DFT results

GGA-PBEsol predicts that ScGaSb2 (P3m1) has a ΔE_f of -0.2 eV atom⁻¹. GGA-PBE predicts that Mo2Co21B6 (Fm-3m) has a maximum spin magnetic moment on a single atom of 1.620 μB. GGA-PBE predicts that AgScSe2 (I4_1/amd) (ε_[110] = -2%, uniaxial) has a unit-cell edge length a of 5.453 Å, a cell length c of 12.23 Å, a crystal density of 5.681 g cm⁻³, an average nearest-neighbour interatomic distance of 2.717 Å, a shortest Sc–X distance (X in the first shell) of 2.706 Å and a longest Sc bond length in the first coordination shell of 2.749 Å. In experiments on unstrained AgScSe2 (orthorhombic, AgErSe2 type, P212121), the density is 5.33 g/cm³ (X-ray density). GGA-PBEsol predicts that Ga2Al2AsSb3 (R3m) has a unit-cell edge length a of 4.271 Å, a cell length c of 41.78 Å, a crystal density of 4.784 g cm⁻³, an average nearest-neighbour interatomic distance of 2.583 Å, a shortest As–X distance (X in the first shell) of 2.462 Å and a longest As bond length in the first coordination shell of 2.566 Å. GGA-PBEsol predicts that LiHNb2O6 (R3) (remark: without LO-TO splitting) has a maximum zone-center phonon frequency (no LO-TO splitting) of 1231 cm^-1. GGA-PBE gives Pd (Fm-3m) a K_0 of 167 GPa. Experimentally, it has a bulk modulus of 180.8 GPa (fcc). GGA-PBEsol predicts that MnWO4 (Cmmm) (FM state) has a ΔE_f of -2.0 eV atom⁻¹. Experimentally, MnWO4 (monoclinic, P2/c) has a formation enthalpy of -1305 kJ/mol (298 K). r²SCAN predicts that IrNiCuAl3 (Cmcm) (lattice fixed to that of CoNiCuAl3) has an average nearest-neighbour interatomic distance of 2.419 Å and an average of the 14 shortest interatomic distances from the Ir site of 2.686 Å. PBE+D3(BJ) predicts that TaWS3Te (P3m1) has a crystal density of 8.501 g cm⁻³, an average nearest-neighbour interatomic distance of 2.502 Å, a unit-cell edge length a of 3.225 Å, a cell length c of 12.76 Å and an average of the 6 shortest interatomic distances from the W site of 2.423 Å. GGA-PBEsol predicts that ZrSn2Si3O12 (P1) has a CBM effective mass of 0.63 m_0. GGA-PBE gives NbOsO4 (Cmmm) a K_0 of 250 GPa. r2SCAN+D3(BJ)-ATM gives Mo3SnS8 (Imm2) a ΔE_f of -0.7 eV atom⁻¹.